Calculated properties

With rev-vdW-DF2, we obtain for CCHO adsorbed on Mo(321) a closest C(ads)–Mo(surf) contact of 2.10 Å, a closest O(ads)–Mo(surf) contact of 2.09 Å, a d_C–C of the adsorbed species of 1.43 Å, a C–H bond length in the adsorbate of 1.10 Å and a C–O bond length in the adsorbate of 1.42 Å.